Compound	System	Theory	Remark	Result
amorphous In-Ga-Zn oxide (In:Ga:Zn = 3:1:1)	O atom (bonded to 1 In, 1 Ga and 1 Zn; 3.39 Å from the defect) at an O vacancy (charge +2; the missing O was bonded to 1 In and 3 Zn; nearest metals Zn at 2.2 Å, Zn at 2.6 Å, In at 2.7 Å, Zn at 2.7 Å and Zn at 3.3 Å)	DFT (r2SCAN)	such values missed their lab check; a learned potential made the glass	oxygen-17 quadrupolar coupling C_Q 4.90 MHz; electric-field-gradient (EFG) asymmetry η 0.71
Si(100)-(2×1):H with one H bonded to each Si of every dimer	band of the rock of CH3 bonded to Al (the 2nd highest in wavenumber of 3 such; 2 modes per cell) at the reacting site after the step Si-H* + AlMe3 → Si-AlMe2* + CH4, computational cell 1.2 nm² in area	DFT-PBEsol	the product may have lower forms	ω_harm (intensity-weighted mean) 627 cm^-1
CH4 adsorbed on Si-terminated HfSi(210) (axes b < c < a)	-	detailed balance with unit sticking on optB88-vdW//rev-vdW-DF2	the same calculation in rev-vdW-DF2 missed its lab check on binding energies	log10(k_d/s⁻¹) for desorption at 200 °C 11.3; log10(k_d/s⁻¹) for desorption at 300 °C 11.7; log10(k_d/s⁻¹) for desorption at 400 °C 12.0
gas-phase reaction Y(vinyl)3 → Y(vinyl)2 + vinyl	-	PBE0-D3(BJ)	-	reactant Y-C distance to the leaving group 2.306 Å; total Wiberg-Mayer bond order to the leaving ligand 0.71; k_rel (relaxed force constant) of the bond undergoing dissociation 175 N/m; Bader charge of the leaving ligand in the reactant -0.68 e; D_e (frozen fragment geometries) 373 kJ mol⁻¹